First-principles data

Compound	Functional	Remark	Migration energy of the Ta interstitial or interstitialcy along [310] [eV]	Migration energy of the Ta interstitial or interstitialcy along [-130] [eV]
Ta diffusion along the Σ5 (001) twist grain boundary in fcc Rh	PBEsol	the same calculation in r2SCAN missed its lab check; may depend on the cell's width	1.21	1.23